Calculated properties

## LaHTeS [Pm, no. 6]
r²SCAN results
ΔH_f: -1.30 eV/atom